Calculated properties

Compound & Space group & System & Method & Remark & Result \\
\hline
B2 IrAl & Pm-3m & +1.5% uniaxial strain along [001] & DFT-PBEsol & doubtful & average electron speed at the Fermi level 4.167 10⁵ m/s \\
Fe4Ir2GaGe & P-4m2, #115 & - & DFT-r2SCAN & - & total magnetic moment per atom 1.40 μB/atom \\
Mo2Co5Rh & Amm2 & +3% biaxial strain in the (010) plane, other dimensions held & HSE03 & - & calculated band gap Eg 0.00 eV \\
LaMnPtGe2 & I-4m2, #119 & (001) plane strained biaxially by -3% & DFT-PBEsol & - & lattice parameter along the a axis 4.084 Å; c lattice constant 10.87 Å; density ρ 9.788 g/cc; mean nearest-neighbour (NN) spacing 2.619 Å; shortest Mn–X distance (X in the first shell) 2.482 Å; maximum first-shell Mn–neighbour separation r_max 2.482 Å \\
Pb4GeSe2Te3 & I4mm & - & DFT-PBEsol & - & effective mass of electrons 0.47 mₑ \\
Ti3GeN2 & P6_3/mmc, #194 & - & SOGGA11 & - & V/N 11.9 Å³/atom \\
Cr7Sn & Pm-3, #200 & - & MACE-MPA-0 (machine-learned potential) & - & GH 75.46 GPa; E_VRH 200.3 GPa; c11 312.2 GPa; c12 133.5 GPa; c44 67.39 GPa; Poisson's ratio (Hill) 0.327 \\
HfFe4Zr & F-43m & on the lattice of HfFe4Pd & optB88-vdW & - & total magnetic moment per atom 0.98 μB/atom \\
MgCd3Se3Te & Amm2, #38 & - & PET-OMat-S (machine-learned potential) & - & V/N 30.7 Å³/atom \\
BePb3S2Se2 & R3m, #160 & - & DFT-HSE06 & - & calculated band gap Eg 1.45 eV \\
Ti4FeRh & P4/mmm & -1% uniaxial strain along [110] & MS-PBEl & - & density of states within about 0.2 eV of the Fermi energy 0.777 states/eV per atom; strain energy per atom 1.439 meV per atom; stress along the uniaxial loading direction (positive for tension) -1.837 GPa \\
Pt2Ag & Cmcm & - & DFT (LDA) & - & density of states within about 0.4 eV of the Fermi energy 1.068 states/eV per atom \\
LaBi2 & Cmce, #64 & - & SevenNet-l3i5 (machine-learned potential) & - & GH 14.62 GPa; E_VRH 39.83 GPa; structural energy difference relative to the Cmcm form 24.65 meV per atom; Poisson's ratio (Hill) 0.362; longitudinal sound velocity vl (polycrystalline) 2.726 km s⁻¹; S-wave velocity of the polycrystalline material 1.266 km s⁻¹ \\
Sr4Pd2Au & R-3m & - & DFT-PBEsol & - & calculated band gap Eg 0.00 eV \\
NaAgTa2N4 & C2, #5 & ordered variant in C2 & DFT-HSE06 & - & formation enthalpy -0.73 eV atom⁻¹ \\
Bi3InS6 & R3m & - & r2SCAN+D3(BJ) & - & hole conductivity effective mass (directional harmonic mean) 0.945 mₑ \\